Calculated properties

According to HSE06 on r²SCAN geometries, an O atom (bonded to 1 In and 2 Ga; 2.65 Å from the defect) at interstitial H (charge +1; as a hydroxyl; nearest metals Ga at 2.5 Å, In at 2.7 Å, Zn at 2.7 Å, In at 2.9 Å and Ga at 2.9 Å) in amorphous oxide with a metal composition of In:Ga:Zn = 1:2:1 (remark: such values missed their lab check; a learned potential made the glass) has a ¹⁷O C_Q of 5.00 MHz.

According to r²SCAN, an O atom (bonded to 3 In; 3.50 Å from the defect) at interstitial H (charge -1; as a hydroxyl; nearest metals Zn at 2.6 Å, In at 2.7 Å, In at 2.8 Å, Zn at 2.9 Å and In at 3.1 Å) in amorphous In-Zn-O with In:Zn = 2:1 (remark: such values missed their lab check; a learned potential made the glass; it may ionize in a larger cell; metals trap two of the electrons, and in HSE06 such forms are almost never as stable as charge +1) has a ¹⁷O C_Q of 3.37 MHz and a η (EFG) of 0.87.

According to LAK on r²SCAN geometries, an O atom (bonded to 2 Ga and 1 Zn; to 1 In, 1 Ga and 1 Zn without the defect; 3.45 Å from the defect) at interstitial H (charge -1; as a hydroxyl; nearest metals Ga at 2.4 Å, In at 2.5 Å, In at 2.7 Å, In at 2.9 Å and In at 3.1 Å) in non-crystalline InGaZnO4 (remark: such values missed their lab check; a learned potential made the glass; metals trap two of the electrons, and in HSE06 such forms are almost never as stable as charge +1; includes a lasting rearrangement of the glass) has a ¹⁷O C_Q of 4.12 MHz.

According to HSE06 on r²SCAN geometries, an O atom (bonded to 1 In and 2 Ga; to 2 In and 2 Ga without the defect; 3.69 Å from the defect) at an O vacancy (charge 0; the missing O was bonded to 2 In and 1 Ga; nearest metals In at 1.7 Å, In at 1.8 Å, Ga at 2.4 Å, In at 3.0 Å and Ga at 3.4 Å) in amorphous oxide with a metal composition of In:Ga:Zn = 3:2:1 (remark: such values missed their lab check; a learned potential made the glass) has a ¹⁷O C_Q of 4.80 MHz.

According to HSE06 on r²SCAN geometries, an O atom (bonded to 1 In, 1 Ga and 1 Zn; 2.91 Å from the defect) at interstitial H (charge -1; as H on metal; nearest metals Zn at 1.7 Å, Zn at 2.1 Å, Ga at 2.5 Å, In at 3.2 Å and Zn at 3.4 Å) in amorphous oxide with a metal composition of In:Ga:Zn = 1:3:2 (remark: such values missed their lab check; a learned potential made the glass; usually not the lowest form at this charge) has a ¹⁷O C_Q of 5.77 MHz.

According to HSE06 on r²SCAN geometries, an O atom (bonded to 3 Ga; 2.70 Å from the defect) at an O vacancy holding one H (charge -1; as H on metal; the missing O was bonded to 3 Ga; nearest metals Ga at 1.1 Å, Ga at 1.6 Å, Ga at 2.5 Å, Ga at 3.1 Å and Ga at 3.4 Å) in non-crystalline Ga2O3 (remark: such values missed their lab check; a learned potential made the glass; metals trap two of the electrons, and in HSE06 such forms are almost never as stable as charge +1) has a ¹⁷O C_Q of 5.95 MHz.

According to HSE06 on r²SCAN geometries, an O atom (bonded to 2 In and 1 Ga at 1.92 to 2.11 Å) in amorphous In-Ga oxide (In:Ga = 3:1) (defect-free, quenched sample 1) (remark: such values missed their lab check; a learned potential made the glass) has a ¹⁷O C_Q of 6.48 MHz.

At the r²SCAN level, an O atom (bonded to 2 In and 2 Zn at 1.95 to 2.37 Å) in amorphous In-Ga-Zn oxide (In:Ga:Zn = 1:1:2) (defect-free, quenched sample 4) (remark: such values missed their lab check; a learned potential made the glass; the sign means little, as η is near 1) shows a ¹⁷O C_Q of -1.94 MHz and a η (EFG) of 0.96.

According to HSE06 on r²SCAN geometries, an O atom (bonded to 3 In; 2.99 Å from the defect) at an O vacancy (charge +2; the missing O was bonded to 3 In; nearest metals In at 1.7 Å, In at 2.3 Å, In at 2.4 Å, In at 3.1 Å and In at 3.3 Å) in amorphous oxide with a metal composition of In:Ga:Zn = 10:1:1 (remark: such values missed their lab check; a learned potential made the glass; includes a lasting rearrangement of the glass) has a ¹⁷O C_Q of 3.92 MHz.

According to LAK on r²SCAN geometries, an O atom (bonded to 2 In, 1 Ga and 1 Zn; 3.04 Å from the defect) at interstitial H (charge -1; as H on metal; nearest metals In at 1.8 Å, In at 2.1 Å, Zn at 2.6 Å, Ga at 3.1 Å and In at 3.2 Å) in amorphous oxide with a metal composition of In:Ga:Zn = 3:1:2 (remark: such values missed their lab check; a learned potential made the glass; usually not the lowest form at this charge) has a ¹⁷O C_Q of 3.77 MHz.

According to HSE06 on r²SCAN geometries, an O atom (bonded to 2 Ga and 1 Zn; 2.66 Å from the defect) at an O vacancy holding two H (charge +2; as one H on metal and a hydroxyl; the missing O was bonded to 2 Ga and 2 Zn; nearest metals Ga at 1.8 Å, Zn at 2.6 Å, Zn at 2.9 Å, Ga at 3.0 Å and Zn at 3.1 Å) in amorphous Ga-Zn-O with Ga:Zn = 1:1 (remark: such values missed their lab check; a learned potential made the glass) has a ¹⁷O C_Q of 6.35 MHz.

According to LAK on r²SCAN geometries, an O atom (bonded to 2 In, 1 Ga and 1 Zn; 3.41 Å from the defect) at an O vacancy (charge 0; the missing O was bonded to 1 In, 1 Ga and 2 Zn; nearest metals In at 1.5 Å, Ga at 1.8 Å, Zn at 1.8 Å, Zn at 2.8 Å and Ga at 3.7 Å) in amorphous oxide with a metal composition of In:Ga:Zn = 2:1:1 (remark: such values missed their lab check; a learned potential made the glass) has a ¹⁷O C_Q of -2.58 MHz.

According to HSE06 on r²SCAN geometries, an O atom (bonded to 1 In and 2 Zn at 1.90 to 2.10 Å) in amorphous oxide with a metal composition of In:Ga:Zn = 2:1:2 (defect-free, quenched sample 4) (remark: such values missed their lab check; a learned potential made the glass) has a ¹⁷O C_Q of 4.37 MHz.

According to HSE06 on r²SCAN geometries, an O atom (bonded to 3 Ga at 1.90 to 1.98 Å) in amorphous Ga-Zn-O with Ga:Zn = 5:1 (defect-free, quenched sample 2) (remark: such values missed their lab check; a learned potential made the glass) has a ¹⁷O C_Q of 5.95 MHz.

According to r²SCAN, an O atom (bonded to 3 In; 3.81 Å from the defect) at an O vacancy holding two H (charge 0; as two H on metals; the missing O was bonded to 3 In and 1 Zn; nearest metals In at 1.9 Å, In at 2.5 Å, In at 2.5 Å, Zn at 2.6 Å and In at 3.6 Å) in amorphous In-Ga-Zn oxide (In:Ga:Zn = 5:1:3) (remark: such values missed their lab check; a learned potential made the glass) has a ¹⁷O C_Q of 4.43 MHz and a η (EFG) of 0.73.

At the HSE06 on r²SCAN geometries level, an O atom (bonded to 2 Ga and 1 Zn; 3.13 Å from the defect) at an O vacancy holding one H (charge +1; as H on metal; the missing O was bonded to 2 Ga and 1 Zn; nearest metals Ga at 1.8 Å, Zn at 2.0 Å, Ga at 2.5 Å, Zn at 3.1 Å and Ga at 3.3 Å) in amorphous Ga-Zn-O with Ga:Zn = 2:1 (remark: such values missed their lab check; a learned potential made the glass) shows a ¹⁷O C_Q of 5.38 MHz.